Relaxed structures from a DFT study of Mn substituting for Si at the coincidence interface of tetragonal MoSi2(110) with Ti-terminated TiN(111)

They can include metastable forms and reference structures, such as a clean host or a free molecule. Learned potentials proposed many of the starting structures, and made any amorphous part.

A periodic cell (MnMo24N27Si47Ti36, net moment 4.1 μB), relaxed in r2SCAN with the first 30 atoms held:
135
Lattice="9.0347 0 0 4.4959 7.8367 0 1.122 0.6498 23.1592" pbc="T T T"
N 4.575 0.824 18.735
N 7.619 0.826 18.731
N 10.599 6.022 18.735
N 1.582 0.815 18.808
N 3.077 3.427 18.798
N 6.093 3.426 18.796
N 9.101 3.43 18.808
N 4.576 6.045 18.796
N 7.597 6.046 18.795
Ti 10.593 7.781 19.708
Ti 4.598 2.538 19.904
Ti 7.581 2.529 19.942
Ti 9.111 5.201 19.949
Ti 12.098 5.189 19.904
Ti 7.618 7.779 19.949
Ti 13.574 7.781 19.942
Ti 10.602 2.553 20.034
Ti 6.102 5.18 20.008
Si 3.794 1.314 22.154
Si 8.425 1.292 22.162
Si 6.063 2.586 22.18
Si 10.635 5.101 22.154
Si 12.868 6.437 22.18
Si 8.304 6.455 22.191
Mo 10.596 7.782 22.228
Mo 3.839 3.869 22.322
Mo 8.341 3.868 22.303
Mo 6.079 7.775 22.303
Si 10.629 2.568 22.502
Si 6.068 5.16 22.481
Mo 3.846 1.256 1.336
Si 6.102 2.568 1.349
Si 8.35 3.875 1.347
Mo 10.605 5.184 1.336
Si 3.831 6.489 1.349
Si 8.358 6.493 1.3
Si 6.083 7.788 1.348
Si 10.591 7.786 1.293
Mo 8.345 1.252 1.379
Si 1.606 2.582 1.417
Si 3.816 3.862 1.409
Mo 6.107 5.189 1.376
Si 2.734 0.617 3.618
Si 7.233 0.615 3.624
Si 4.961 1.907 3.614
Si 9.472 1.912 3.63
Mo 2.711 3.227 3.626
Mo 7.226 3.226 3.617
Si 4.984 4.544 3.64
Si 9.492 4.548 3.615
Si 7.212 5.835 3.633
Si 11.72 5.837 3.614
Mo 4.956 7.146 3.619
Mo 9.472 7.145 3.605
Mo 3.844 1.275 5.879
Mo 8.359 1.272 5.865
Si 6.106 2.592 5.897
Si 10.633 2.592 5.88
Si 3.838 3.887 5.891
Si 8.339 3.885 5.889
Mo 6.093 5.194 5.885
Mo 10.612 5.194 5.868
Si 8.355 6.502 5.874
Si 12.88 6.5 5.895
Si 6.072 7.789 5.89
Si 10.584 7.794 5.872
Si 7.251 0.653 8.109
Si 9.469 1.916 8.09
Mo 2.718 3.254 8.12
Mo 7.245 3.253 8.119
Mo 9.462 7.137 8.12
Mo 4.952 7.157 8.148
Si 2.718 0.624 8.152
Si 4.971 1.935 8.19
Si 4.984 4.537 8.242
Si 9.48 4.548 8.158
Si 11.735 5.847 8.16
Si 7.209 5.85 8.197
Si 10.587 2.587 10.163
Si 10.602 7.883 10.173
Mo 3.796 1.262 10.362
Mo 8.387 1.26 10.353
Mo 10.603 5.203 10.37
Mo 6.095 5.291 10.433
Mn 6.085 2.598 10.524
Si 3.796 3.823 10.525
Si 8.344 3.814 10.519
Si 8.389 6.525 10.463
Si 12.837 6.543 10.477
Si 6.051 7.884 10.5
Ti 10.615 2.559 12.64
Ti 9.069 5.178 12.721
Ti 12.132 5.174 12.731
Ti 7.563 7.736 12.719
Ti 10.586 7.787 12.654
Ti 4.574 2.559 12.784
Ti 7.617 2.557 12.796
Ti 13.626 7.748 12.759
Ti 6.087 5.133 12.95
N 3.071 1.673 13.88
N 6.094 1.685 13.886
N 9.118 1.678 13.886
N 4.562 4.283 13.944
N 7.614 4.285 13.941
N 10.603 4.296 13.869
N 6.083 6.907 13.937
N 9.087 6.905 13.868
N 12.104 6.904 13.871
Ti 10.601 6.041 15.04
Ti 1.579 0.806 15.092
Ti 4.596 0.8 15.051
Ti 7.593 0.799 15.058
Ti 3.076 3.428 15.093
Ti 6.087 3.4 15.14
Ti 9.104 3.426 15.101
Ti 4.558 6.035 15.129
Ti 7.607 6.042 15.127
N 4.567 2.553 16.341
N 7.619 2.553 16.343
N 10.609 2.551 16.34
N 9.106 5.153 16.338
N 12.098 5.152 16.338
N 7.574 7.789 16.34
N 10.592 7.773 16.301
N 13.618 7.79 16.341
N 6.089 5.168 16.376
Ti 6.101 1.703 17.543
Ti 9.075 6.898 17.541
Ti 12.121 6.904 17.54
Ti 3.085 1.686 17.581
Ti 9.103 1.683 17.59
Ti 4.591 4.303 17.62
Ti 7.589 4.298 17.635
Ti 10.608 4.3 17.578
Ti 6.08 6.905 17.632

A periodic cell (MnMo24N27Si47Ti36, net moment 4.1 μB), relaxed in r2SCAN with the first 30 atoms held:
135
Lattice="9.0347 0 0 4.4959 7.8367 0 1.122 0.6498 23.1592" pbc="T T T"
N 4.575 0.824 18.735
N 7.619 0.826 18.731
N 10.599 6.022 18.735
N 1.582 0.815 18.808
N 3.077 3.427 18.798
N 6.093 3.426 18.796
N 9.101 3.43 18.808
N 4.576 6.045 18.796
N 7.597 6.046 18.795
Ti 10.593 7.781 19.708
Ti 4.598 2.538 19.904
Ti 7.581 2.529 19.942
Ti 9.111 5.201 19.949
Ti 12.098 5.189 19.904
Ti 7.618 7.779 19.949
Ti 13.574 7.781 19.942
Ti 10.602 2.553 20.034
Ti 6.102 5.18 20.008
Si 3.794 1.314 22.154
Si 8.425 1.292 22.162
Si 6.063 2.586 22.18
Si 10.635 5.101 22.154
Si 12.868 6.437 22.18
Si 8.304 6.455 22.191
Mo 10.596 7.782 22.228
Mo 3.839 3.869 22.322
Mo 8.341 3.868 22.303
Mo 6.079 7.775 22.303
Si 10.629 2.568 22.502
Si 6.068 5.16 22.481
Mo 3.844 1.239 1.336
Si 6.101 2.551 1.348
Si 8.348 3.858 1.348
Mo 10.603 5.168 1.336
Si 3.83 6.472 1.349
Si 8.357 6.476 1.3
Si 6.082 7.771 1.348
Si 10.59 7.769 1.295
Mo 8.343 1.236 1.378
Si 1.605 2.566 1.417
Si 3.815 3.845 1.409
Mo 6.106 5.173 1.377
Si 2.731 0.584 3.616
Si 7.232 0.583 3.624
Si 4.958 1.874 3.616
Si 9.471 1.878 3.63
Mo 2.709 3.194 3.626
Mo 7.224 3.193 3.619
Si 4.982 4.512 3.64
Si 9.489 4.514 3.616
Si 7.211 5.803 3.634
Si 11.717 5.803 3.614
Mo 4.954 7.113 3.617
Mo 9.47 7.112 3.607
Mo 3.84 1.227 5.878
Mo 8.357 1.225 5.866
Si 6.109 2.546 5.893
Si 10.627 2.54 5.884
Si 3.831 3.837 5.886
Si 8.335 3.837 5.894
Mo 6.091 5.144 5.885
Mo 10.605 5.141 5.869
Si 8.349 6.453 5.88
Si 12.876 6.452 5.89
Si 6.075 7.744 5.896
Si 10.578 7.742 5.871
Si 7.245 0.579 8.095
Si 9.464 1.843 8.106
Mo 2.717 3.196 8.122
Mo 7.229 3.176 8.148
Mo 4.937 7.082 8.12
Mo 9.462 7.079 8.12
Si 2.714 0.56 8.191
Si 4.966 1.871 8.153
Si 4.969 4.483 8.203
Si 9.479 4.488 8.164
Si 7.198 5.793 8.232
Si 11.734 5.786 8.158
Si 10.613 2.442 10.165
Si 10.626 7.741 10.177
Mo 3.899 1.222 10.366
Mo 8.314 1.223 10.356
Mo 6.088 5.042 10.428
Mo 10.608 5.151 10.371
Si 6.127 2.477 10.471
Si 3.755 3.794 10.496
Si 8.414 3.77 10.505
Si 8.338 6.488 10.498
Si 12.913 6.492 10.499
Mn 6.089 7.763 10.536
Ti 10.618 2.577 12.638
Ti 4.621 2.606 12.722
Ti 9.081 5.17 12.727
Ti 12.138 5.169 12.734
Ti 10.59 7.791 12.658
Ti 7.584 2.597 12.756
Ti 7.608 7.787 12.782
Ti 13.598 7.793 12.796
Ti 6.091 5.223 12.942
N 3.089 1.705 13.871
N 6.097 1.707 13.875
N 9.11 1.705 13.881
N 4.58 4.312 13.937
N 7.606 4.314 13.933
N 10.609 4.31 13.871
N 9.102 6.915 13.881
N 12.103 6.917 13.88
N 6.087 6.957 13.952
Ti 10.603 6.055 15.041
Ti 1.58 0.829 15.104
Ti 4.61 0.833 15.052
Ti 7.591 0.827 15.059
Ti 3.085 3.435 15.081
Ti 6.089 3.428 15.123
Ti 9.105 3.436 15.091
Ti 4.567 6.06 15.135
Ti 7.609 6.063 15.137
N 4.574 2.568 16.337
N 7.616 2.568 16.338
N 10.612 2.569 16.339
N 9.107 5.162 16.34
N 12.104 5.161 16.339
N 7.58 7.805 16.343
N 10.596 7.787 16.303
N 13.617 7.806 16.344
N 6.092 5.179 16.376
Ti 6.101 1.709 17.541
Ti 9.076 6.905 17.544
Ti 12.123 6.912 17.542
Ti 3.088 1.692 17.58
Ti 9.104 1.688 17.59
Ti 4.592 4.307 17.617
Ti 7.59 4.303 17.632
Ti 10.609 4.305 17.579
Ti 6.08 6.911 17.635

A periodic cell (MnMo24N27Si47Ti36, net moment 3.9 μB), relaxed in r2SCAN with the first 30 atoms held:
135
Lattice="9.0347 0 0 4.4959 7.8367 0 1.122 0.6498 23.1592" pbc="T T T"
N 4.575 0.824 18.735
N 7.619 0.826 18.731
N 10.599 6.022 18.735
N 1.582 0.815 18.808
N 3.077 3.427 18.798
N 6.093 3.426 18.796
N 9.101 3.43 18.808
N 4.576 6.045 18.796
N 7.597 6.046 18.795
Ti 10.593 7.781 19.708
Ti 4.598 2.538 19.904
Ti 7.581 2.529 19.942
Ti 9.111 5.201 19.949
Ti 12.098 5.189 19.904
Ti 7.618 7.779 19.949
Ti 13.574 7.781 19.942
Ti 10.602 2.553 20.034
Ti 6.102 5.18 20.008
Si 3.794 1.314 22.154
Si 8.425 1.292 22.162
Si 6.063 2.586 22.18
Si 10.635 5.101 22.154
Si 12.868 6.437 22.18
Si 8.304 6.455 22.191
Mo 10.596 7.782 22.228
Mo 3.839 3.869 22.322
Mo 8.341 3.868 22.303
Mo 6.079 7.775 22.303
Si 10.629 2.568 22.502
Si 6.068 5.16 22.481
Mo 3.852 1.253 1.335
Si 6.108 2.565 1.349
Si 8.355 3.872 1.347
Mo 10.611 5.182 1.335
Si 3.837 6.486 1.349
Si 8.364 6.489 1.3
Si 6.089 7.785 1.347
Si 10.597 7.783 1.293
Mo 8.35 1.249 1.379
Si 1.612 2.579 1.415
Si 3.821 3.859 1.409
Mo 6.113 5.186 1.375
Si 2.745 0.61 3.617
Si 7.245 0.609 3.625
Si 4.972 1.901 3.613
Si 9.483 1.905 3.627
Mo 2.722 3.222 3.622
Mo 7.237 3.221 3.619
Si 4.996 4.539 3.638
Si 9.503 4.541 3.617
Si 7.224 5.829 3.631
Si 11.731 5.83 3.613
Mo 4.968 7.139 3.619
Mo 9.484 7.138 3.602
Mo 3.863 1.262 5.87
Mo 8.373 1.262 5.864
Si 6.125 2.583 5.899
Si 10.645 2.578 5.874
Si 3.857 3.879 5.878
Si 8.354 3.873 5.891
Mo 6.111 5.185 5.888
Mo 10.625 5.186 5.87
Si 8.373 6.494 5.871
Si 12.896 6.492 5.899
Si 6.09 7.782 5.891
Si 10.599 7.784 5.867
Si 7.276 0.627 8.095
Si 9.492 1.91 8.099
Mo 2.725 3.223 8.064
Mo 9.486 7.139 8.116
Si 2.743 0.612 8.154
Si 4.98 1.938 8.178
Mo 7.257 3.225 8.159
Si 4.996 4.539 8.234
Si 9.503 4.539 8.154
Si 7.237 5.837 8.191
Si 11.767 5.819 8.178
Mo 4.981 7.153 8.159
Si 10.688 2.602 10.16
Si 10.652 7.815 10.177
Mo 3.881 1.238 10.375
Mo 8.372 1.261 10.356
Mo 6.195 5.233 10.413
Mo 10.612 5.214 10.376
Si 6.114 2.588 10.504
Si 8.434 3.803 10.506
Mn 3.837 3.868 10.525
Si 8.422 6.523 10.464
Si 12.895 6.479 10.504
Si 6.068 7.886 10.506
Ti 10.605 2.555 12.635
Ti 9.047 5.172 12.716
Ti 7.561 7.738 12.716
Ti 10.563 7.763 12.656
Ti 4.592 2.544 12.787
Ti 7.599 2.57 12.774
Ti 12.099 5.181 12.787
Ti 13.618 7.777 12.773
Ti 6.049 5.149 12.941
N 3.07 1.675 13.875
N 6.093 1.677 13.879
N 9.104 1.686 13.885
N 4.548 4.279 13.949
N 7.59 4.29 13.935
N 10.588 4.294 13.875
N 6.071 6.913 13.935
N 9.072 6.9 13.876
N 12.095 6.915 13.88
Ti 1.574 0.814 15.096
Ti 4.591 0.8 15.052
Ti 7.586 0.807 15.055
Ti 3.071 3.424 15.094
Ti 6.073 3.41 15.138
Ti 9.097 3.425 15.095
Ti 4.553 6.035 15.139
Ti 7.593 6.044 15.119
Ti 10.585 6.048 15.052
N 4.564 2.552 16.342
N 7.612 2.557 16.342
N 10.601 2.553 16.341
N 9.096 5.154 16.338
N 12.092 5.153 16.342
N 7.57 7.789 16.338
N 10.587 7.777 16.305
N 13.614 7.794 16.342
N 6.085 5.17 16.377
Ti 6.098 1.703 17.543
Ti 9.072 6.899 17.542
Ti 12.119 6.907 17.543
Ti 3.084 1.687 17.581
Ti 9.1 1.683 17.591
Ti 4.588 4.303 17.622
Ti 7.586 4.299 17.631
Ti 10.606 4.299 17.581
Ti 6.077 6.906 17.632

A periodic cell (MnMo24N27Si47Ti36, net moment 4 μB), relaxed in r2SCAN with the first 30 atoms held:
135
Lattice="9.0347 0 0 4.4959 7.8367 0 1.122 0.6498 23.1592" pbc="T T T"
N 4.575 0.824 18.735
N 7.619 0.826 18.731
N 10.599 6.022 18.735
N 1.582 0.815 18.808
N 3.077 3.427 18.798
N 6.093 3.426 18.796
N 9.101 3.43 18.808
N 4.576 6.045 18.796
N 7.597 6.046 18.795
Ti 10.593 7.781 19.708
Ti 4.598 2.538 19.904
Ti 7.581 2.529 19.942
Ti 9.111 5.201 19.949
Ti 12.098 5.189 19.904
Ti 7.618 7.779 19.949
Ti 13.574 7.781 19.942
Ti 10.602 2.553 20.034
Ti 6.102 5.18 20.008
Si 3.794 1.314 22.154
Si 8.425 1.292 22.162
Si 6.063 2.586 22.18
Si 10.635 5.101 22.154
Si 12.868 6.437 22.18
Si 8.304 6.455 22.191
Mo 10.596 7.782 22.228
Mo 3.839 3.869 22.322
Mo 8.341 3.868 22.303
Mo 6.079 7.775 22.303
Si 10.629 2.568 22.502
Si 6.068 5.16 22.481
Mo 3.841 1.247 1.335
Si 6.097 2.559 1.348
Si 8.344 3.866 1.347
Mo 10.6 5.175 1.335
Si 3.826 6.48 1.348
Si 8.353 6.483 1.299
Si 6.078 7.779 1.347
Si 10.587 7.777 1.293
Mo 8.34 1.243 1.378
Si 1.602 2.573 1.416
Si 3.811 3.853 1.408
Mo 6.103 5.18 1.376
Si 2.724 0.598 3.615
Si 7.226 0.598 3.621
Si 4.951 1.889 3.615
Si 9.464 1.894 3.629
Mo 2.702 3.21 3.623
Mo 7.217 3.209 3.619
Si 4.975 4.527 3.638
Si 9.482 4.529 3.615
Si 7.203 5.817 3.631
Si 11.71 5.818 3.615
Mo 4.948 7.127 3.619
Mo 9.463 7.126 3.602
Mo 8.349 1.248 5.863
Mo 3.828 1.251 5.87
Si 6.098 2.566 5.893
Si 10.619 2.563 5.878
Si 3.82 3.858 5.882
Si 8.326 3.859 5.897
Mo 6.08 5.167 5.889
Mo 10.598 5.162 5.87
Si 8.337 6.474 5.869
Si 12.868 6.477 5.893
Si 6.063 7.766 5.897
Si 10.572 7.768 5.864
Si 7.231 0.601 8.1
Si 9.447 1.884 8.09
Mo 2.704 3.211 8.116
Mo 9.464 7.126 8.066
Si 2.714 0.573 8.181
Si 4.95 1.9 8.153
Mo 7.21 3.198 8.158
Si 4.951 4.513 8.199
Si 9.456 4.532 8.181
Si 7.189 5.809 8.222
Si 11.719 5.811 8.153
Mo 4.935 7.126 8.158
Si 10.571 2.534 10.162
Si 10.541 7.751 10.171
Mo 8.331 1.237 10.354
Mo 3.825 1.271 10.374
Mo 6.001 5.12 10.417
Mo 10.613 5.149 10.374
Si 6.112 2.506 10.477
Si 3.746 3.814 10.497
Si 8.373 3.838 10.531
Mn 8.329 6.469 10.505
Si 12.824 6.519 10.477
Si 6.069 7.816 10.531
Ti 10.629 2.569 12.638
Ti 4.616 2.596 12.726
Ti 12.156 5.176 12.726
Ti 10.582 7.775 12.654
Ti 7.594 2.572 12.77
Ti 9.107 5.161 12.78
Ti 7.581 7.796 12.78
Ti 13.617 7.773 12.77
Ti 6.119 5.19 12.942
N 3.091 1.704 13.881
N 6.098 1.694 13.874
N 9.118 1.694 13.881
N 4.591 4.305 13.934
N 7.618 4.294 13.942
N 10.624 4.298 13.881
N 6.088 6.936 13.942
N 9.094 6.913 13.883
N 12.111 6.911 13.874
Ti 1.58 0.822 15.103
Ti 4.613 0.82 15.051
Ti 7.599 0.814 15.054
Ti 3.091 3.436 15.082
Ti 6.098 3.418 15.129
Ti 9.107 3.426 15.102
Ti 4.572 6.053 15.129
Ti 7.612 6.055 15.141
Ti 10.614 6.057 15.052
N 4.577 2.563 16.338
N 7.621 2.56 16.34
N 10.617 2.562 16.341
N 9.111 5.158 16.342
N 12.108 5.158 16.338
N 7.58 7.801 16.343
N 10.6 7.785 16.304
N 13.621 7.801 16.34
N 6.094 5.175 16.377
Ti 6.103 1.706 17.54
Ti 9.076 6.902 17.547
Ti 12.123 6.909 17.539
Ti 3.089 1.69 17.58
Ti 9.105 1.686 17.591
Ti 4.594 4.306 17.618
Ti 7.591 4.301 17.635
Ti 10.611 4.302 17.58
Ti 6.081 6.908 17.635

A periodic cell (MnMo24N27Si47Ti36, net moment 4.5 μB), relaxed in r2SCAN with the first 30 atoms held:
135
Lattice="9.0347 0 0 4.4959 7.8367 0 1.122 0.6498 23.1592" pbc="T T T"
N 4.575 0.824 18.735
N 7.619 0.826 18.731
N 10.599 6.022 18.735
N 1.582 0.815 18.808
N 3.077 3.427 18.798
N 6.093 3.426 18.796
N 9.101 3.43 18.808
N 4.576 6.045 18.796
N 7.597 6.046 18.795
Ti 10.593 7.781 19.708
Ti 4.598 2.538 19.904
Ti 7.581 2.529 19.942
Ti 9.111 5.201 19.949
Ti 12.098 5.189 19.904
Ti 7.618 7.779 19.949
Ti 13.574 7.781 19.942
Ti 10.602 2.553 20.034
Ti 6.102 5.18 20.008
Si 3.794 1.314 22.154
Si 8.425 1.292 22.162
Si 6.063 2.586 22.18
Si 10.635 5.101 22.154
Si 12.868 6.437 22.18
Si 8.304 6.455 22.191
Mo 10.596 7.782 22.228
Mo 3.839 3.869 22.322
Mo 8.341 3.868 22.303
Mo 6.079 7.775 22.303
Si 10.629 2.568 22.502
Si 6.068 5.16 22.481
Mo 3.844 1.248 1.334
Mo 10.603 5.178 1.334
Si 8.356 6.485 1.303
Si 10.589 7.779 1.3
Mo 8.342 1.245 1.377
Si 1.603 2.574 1.419
Si 6.1 2.561 1.353
Si 3.814 3.854 1.41
Si 8.348 3.868 1.352
Mo 6.106 5.182 1.374
Si 3.829 6.482 1.353
Si 6.082 7.781 1.352
Si 2.727 0.601 3.624
Si 7.232 0.602 3.629
Si 4.956 1.894 3.616
Si 9.469 1.897 3.635
Mo 2.704 3.212 3.621
Mo 7.223 3.211 3.618
Si 4.977 4.529 3.638
Si 9.485 4.532 3.624
Si 7.212 5.823 3.638
Si 11.716 5.821 3.616
Mo 4.952 7.133 3.618
Mo 9.469 7.13 3.61
Mo 3.837 1.264 5.871
Mo 8.358 1.254 5.87
Si 6.102 2.568 5.897
Si 10.625 2.567 5.881
Si 3.833 3.866 5.887
Si 8.32 3.88 5.92
Mo 6.069 5.162 5.852
Mo 10.613 5.165 5.871
Si 8.345 6.479 5.916
Si 12.87 6.481 5.897
Si 6.078 7.751 5.92
Si 10.579 7.773 5.869
Si 7.242 0.608 8.103
Si 9.463 1.894 8.096
Mo 2.728 3.226 8.136
Mo 9.502 7.15 8.127
Si 2.726 0.581 8.16
Si 4.962 1.91 8.165
Mo 7.217 3.159 8.175
Si 5.004 4.545 8.216
Si 9.468 4.541 8.161
Mn 7.227 5.832 8.236
Si 11.732 5.819 8.165
Mo 4.904 7.153 8.175
Si 10.586 2.545 10.175
Si 10.61 7.792 10.197
Mo 8.35 1.25 10.371
Mo 3.842 1.251 10.384
Mo 10.604 5.175 10.384
Si 6.115 2.519 10.484
Si 3.758 3.823 10.502
Si 8.368 3.826 10.488
Mo 6.044 5.147 10.523
Si 8.355 6.485 10.463
Si 12.835 6.516 10.484
Si 6.055 7.82 10.488
Ti 10.623 2.566 12.647
Ti 4.607 2.59 12.725
Ti 9.069 5.174 12.718
Ti 12.146 5.171 12.725
Ti 7.573 7.756 12.717
Ti 10.587 7.778 12.667
Ti 7.592 2.581 12.762
Ti 13.623 7.766 12.762
Ti 6.09 5.173 12.995
N 3.086 1.688 13.867
N 6.095 1.693 13.872
N 9.115 1.692 13.877
N 7.617 4.295 13.946
N 10.607 4.301 13.867
N 6.088 6.935 13.946
N 9.089 6.91 13.868
N 12.109 6.909 13.872
N 4.568 4.291 13.952
Ti 4.599 0.818 15.037
Ti 10.605 6.046 15.037
Ti 1.581 0.817 15.094
Ti 7.599 0.814 15.051
Ti 3.084 3.432 15.083
Ti 6.09 3.405 15.138
Ti 9.103 3.429 15.094
Ti 4.557 6.052 15.138
Ti 7.617 6.058 15.137
N 4.569 2.558 16.336
N 7.62 2.559 16.339
N 10.612 2.559 16.338
N 9.109 5.157 16.338
N 12.099 5.155 16.336
N 7.578 7.8 16.338
N 10.594 7.782 16.297
N 13.619 7.801 16.339
N 6.092 5.174 16.378
Ti 6.101 1.705 17.54
Ti 9.075 6.902 17.541
Ti 12.122 6.908 17.54
Ti 3.088 1.688 17.578
Ti 9.103 1.685 17.589
Ti 4.592 4.305 17.619
Ti 7.59 4.301 17.634
Ti 10.609 4.303 17.578
Ti 6.08 6.908 17.634

A periodic cell (MnMo24N27Si47Ti36, net moment 4.5 μB), relaxed in r2SCAN with the first 30 atoms held:
135
Lattice="9.0347 0 0 4.4959 7.8367 0 1.122 0.6498 23.1592" pbc="T T T"
N 4.575 0.824 18.735
N 7.619 0.826 18.731
N 10.599 6.022 18.735
N 1.582 0.815 18.808
N 3.077 3.427 18.798
N 6.093 3.426 18.796
N 9.101 3.43 18.808
N 4.576 6.045 18.796
N 7.597 6.046 18.795
Ti 10.593 7.781 19.708
Ti 4.598 2.538 19.904
Ti 7.581 2.529 19.942
Ti 9.111 5.201 19.949
Ti 12.098 5.189 19.904
Ti 7.618 7.779 19.949
Ti 13.574 7.781 19.942
Ti 10.602 2.553 20.034
Ti 6.102 5.18 20.008
Si 3.794 1.314 22.154
Si 8.425 1.292 22.162
Si 6.063 2.586 22.18
Si 10.635 5.101 22.154
Si 12.868 6.437 22.18
Si 8.304 6.455 22.191
Mo 10.596 7.782 22.228
Mo 3.839 3.869 22.322
Mo 8.341 3.868 22.303
Mo 6.079 7.775 22.303
Si 10.629 2.568 22.502
Si 6.068 5.16 22.481
Mo 3.846 1.25 1.334
Mo 10.606 5.178 1.334
Si 8.358 6.486 1.302
Si 10.593 7.78 1.297
Mo 8.344 1.246 1.377
Si 1.606 2.576 1.422
Si 6.101 2.562 1.353
Si 3.817 3.856 1.412
Si 8.35 3.868 1.351
Mo 6.108 5.183 1.374
Si 3.831 6.482 1.353
Si 6.083 7.782 1.351
Si 2.735 0.603 3.618
Si 7.235 0.603 3.629
Si 4.963 1.897 3.622
Si 9.471 1.898 3.635
Mo 2.711 3.216 3.63
Mo 7.228 3.212 3.618
Si 4.981 4.531 3.645
Si 9.491 4.536 3.618
Si 7.216 5.825 3.631
Si 11.722 5.825 3.622
Mo 4.956 7.135 3.618
Mo 9.476 7.134 3.6
Mo 3.845 1.247 5.871
Mo 8.356 1.252 5.87
Si 6.102 2.594 5.921
Si 10.63 2.57 5.877
Si 3.842 3.871 5.93
Si 8.342 3.866 5.895
Mo 6.113 5.186 5.852
Mo 10.602 5.18 5.871
Si 8.352 6.483 5.876
Si 12.894 6.467 5.92
Si 6.077 7.777 5.895
Si 10.585 7.776 5.869
Si 7.25 0.613 8.102
Si 9.47 1.897 8.097
Mo 2.674 3.194 8.125
Mo 9.45 7.119 8.137
Si 2.72 0.598 8.166
Si 4.955 1.926 8.157
Mo 7.276 3.193 8.175
Si 9.479 4.527 8.166
Si 7.171 5.799 8.207
Si 11.743 5.804 8.157
Mo 4.963 7.187 8.175
Mn 4.947 4.511 8.256
Si 10.599 2.552 10.18
Si 10.624 7.8 10.188
Mo 3.853 1.246 10.383
Mo 8.345 1.246 10.372
Mo 10.605 5.187 10.383
Si 6.115 2.567 10.46
Si 3.783 3.837 10.498
Si 8.408 3.804 10.513
Mo 6.134 5.199 10.525
Si 8.388 6.504 10.466
Si 12.877 6.492 10.46
Si 6.056 7.865 10.513
Ti 10.616 2.561 12.645
Ti 4.604 2.585 12.727
Ti 9.063 5.175 12.716
Ti 12.141 5.171 12.727
Ti 7.571 7.751 12.716
Ti 10.58 7.774 12.666
Ti 7.59 2.579 12.762
Ti 13.621 7.765 12.761
Ti 6.09 5.173 12.998
N 3.082 1.686 13.866
N 6.092 1.691 13.869
N 9.11 1.689 13.877
N 4.564 4.289 13.949
N 7.614 4.291 13.949
N 10.604 4.299 13.866
N 6.083 6.933 13.949
N 9.085 6.908 13.871
N 12.105 6.908 13.869
Ti 4.597 0.815 15.037
Ti 10.602 6.045 15.037
Ti 1.579 0.816 15.095
Ti 7.595 0.812 15.05
Ti 3.082 3.431 15.082
Ti 6.084 3.403 15.138
Ti 9.101 3.429 15.094
Ti 4.551 6.048 15.139
Ti 7.615 6.056 15.137
N 4.567 2.556 16.337
N 7.618 2.558 16.338
N 10.61 2.558 16.338
N 9.108 5.155 16.338
N 12.097 5.154 16.337
N 7.576 7.799 16.338
N 10.592 7.78 16.296
N 13.617 7.8 16.338
N 6.089 5.173 16.378
Ti 6.101 1.704 17.54
Ti 9.075 6.901 17.541
Ti 12.121 6.908 17.54
Ti 3.087 1.688 17.578
Ti 9.102 1.684 17.589
Ti 4.591 4.304 17.62
Ti 7.589 4.3 17.634
Ti 10.609 4.302 17.578
Ti 6.079 6.907 17.634
